{"compound": "Cs₂SrZn₂S₄", "space_group": "C2/m, #12", "method": "WC", "remark": "doubtful", "harmonic mean of the directional hole effective masses [m0]": 0.846}
{"compound": "BaAuZn₂", "space_group": "R3̄m, #166", "method": "DFT-r2SCAN", "lowest optical-branch frequency at the BZ center (negative for an imaginary mode) [cm-1]": 27.21}
{"compound": "Sc₂Cu₂GeSn", "space_group": "P3m1, #156", "method": "DFT-r2SCAN", "density of states N(E) averaged over approximately EF ± 0.2 eV [states/eV per atom]": 0.165, "bare in-plane plasma frequency ωp,ab [eV]": 2.142, "directionally averaged resistivity–mean free path product [10⁻¹⁶ Ω m²]": 62.97, "bulk resistivity × MFP, basal plane [10⁻¹⁶ Ω m²]": 50.69}
{"compound": "Al7PAs4Sb2", "space_group": "R3m", "method": "DFT-r2SCAN", "remark": "doubtful: two programs disagree under PBEsol", "unit cell dimension c [Å]": 70.37}
{"compound": "CoGeSTe", "space_group": "Cm", "system": "on the lattice of SnGeSTe", "method": "optB86b-vdW", "magnetization M [μ_B/atom]": 0.21}
{"compound": "CoCu4Sn", "space_group": "F-43m", "method": "DFT-PBEsol", "remark": "not the ground state; doubtful", "magnetization M [μ_B/atom]": 0.25}
{"compound": "GaS", "space_group": "R3m", "system": "+3% biaxial strain in the (0001) plane, other dimensions held", "method": "PET-OMat-S+D3(BJ) (machine-learned potential)", "ΔE vs. the undeformed cell [meV atom⁻¹]": 16.15, "mean in-plane stress (negative in compression) [GPa]": 3.759}
{"compound": "CsCuTe", "space_group": "P6₃/mmc, #194", "method": "BEEF-vdW", "me* [m0]": 0.10}
{"compound": "YGaI₄", "space_group": "C2/m, #12", "method": "r²SCAN+rVV10", "remark": "doubtful", "me* [m0]": 0.88}
{"compound": "SbBiTeSe₂", "space_group": "Cm, #8", "method": "HSE06+D3(BJ)", "remark": "doubtful: it includes the strain energy of another functional's geometry", "E_form [eV per atom]": -0.25}
{"compound": "Rh₂MgIn", "space_group": "P4/mmm, #123", "method": "PET-OMat-S (machine-learned potential)", "E_form [eV per atom]": -0.49}
{"compound": "SrRhO₃", "space_group": "Imma, #74", "method": "DFT-HSE06", "computed band-gap energy [eV]": 0.00}